DFT results

With r2SCAN+rVV10, we obtain for the band of the symmetric Si-O stretch of O bonded to two Si (mixed with the rock of CH3 bonded to Si; motion of the slab's own bonds; 2 modes per cell) at the reacting site after the step O-H* + O-SiMe2(NMe2)* → (O)2SiMe2* + HNMe2 (earlier: SiMe2(NMe2)2 binds at O-H and loses NMe2 as HNMe2) on a-SiO₂ terminated by OH at an areal density of 4.1 nm⁻² (supercell cross-section 1.5 nm²) (remark: one small patch, and a learned potential made the glass; the product may have lower forms) an average interatomic distance in the bonds that stretch of 1.653 Å and a bond-projected interatomic force constant in Cartesian coordinates of 21.8 eV/Å².